{"compound": "HgFeF6", "space_group": "P-1", "method": "r2SCAN+U", "Fe-projected spin moment magnitude from a calculation with spin-orbit coupling [μ_B]": 3.32}
{"compound": "Sr2CrNpO6", "space_group": "P-1", "method": "r2SCAN+U", "Cr-projected spin moment magnitude from a calculation with spin-orbit coupling [μ_B]": 2.42, "Np-projected spin moment magnitude from a calculation with spin-orbit coupling [μ_B]": 1.68}
{"compound": "LiCr5Te8", "space_group": "F-43m", "method": "r2SCAN+rVV10", "Te-projected spin moment magnitude from a calculation with spin-orbit coupling [μ_B]": 0.20, "total spin magnetic moment with spin-orbit coupling [μB per formula unit]": 15.24}
{"compound": "K2PuSe3", "space_group": "C2/m", "method": "r2SCAN+rVV10", "Pu-projected spin moment magnitude from a calculation with spin-orbit coupling [μ_B]": 4.01}